First-principles data

Formula; Space group; Case; Method; Bader charge of the I atom in charge state +1 [e]; Bader charge of the I atom in charge state -1 [e]
cristobalite-like GeSe2; I-42d; I on Se's site; r2SCAN+rVV10; -0.16; -0.24